Computed values

crystal & space group & case & method & remark & result \\
\hline
Cd3TeO6 & R-3 & electrons & r2SCAN+SOC & - & Seebeck coefficient at 900 K and a carrier concentration of 1e+18 cm⁻³ -458 μV/K; Seebeck coefficient at 900 K and a carrier concentration of 1e+19 cm⁻³ -264 μV/K; Seebeck coefficient at 900 K and a carrier concentration of 1e+20 cm⁻³ -102 μV/K \\
ZrGeSe3S & Cmc21 & electrons & r2SCAN+SOC & The undoped crystal's own electrons and holes change the coefficient by 10 μV/K or more up to 10¹⁸ per cm³ at 900 K, and the second set's often at heavier doping and lower temperature too. Those values hang on the gap, and on giving electrons and holes the same relaxation time. r2SCAN usually makes a gap too narrow. HSE06 gives these bands a gap of 1.24 eV & Seebeck coefficient at 900 K and a carrier concentration of 1e+18 cm⁻³ -400 μV/K; Seebeck coefficient at 900 K and a carrier concentration of 1e+19 cm⁻³ -485 μV/K; Seebeck coefficient at 900 K and a carrier concentration of 1e+20 cm⁻³ -294 μV/K; Seebeck coefficient at 900 K and a carrier concentration of 1e+21 cm⁻³ -107 μV/K \\